Computed values

| Compound | Symmetry | System | Method | Result |
|---|---|---|---|---|
| orthorhombic TaW | Cmmm | - | LDA | density of states within about 0.2 eV of the Fermi level 0.668 states/eV per atom; mean Fermi velocity 7.023 10⁵ m/s; shear modulus (Hill average) 92.19 GPa; Young's modulus (Hill average) 249.2 GPa; Poisson's ratio (Hill average) 0.352; longitudinal speed of sound in a polycrystal 4.640 km/s |
| rock-salt titanium nitride | - | -2% biaxial strain in the (001) plane | PBE | density of states within about 0.2 eV of the Fermi level 0.407 states/eV per atom; mean Fermi velocity 7.224 10⁵ m/s; energy relative to the unstrained cell 18.76 meV/atom; mean in-plane stress, positive in tension -15.20 GPa |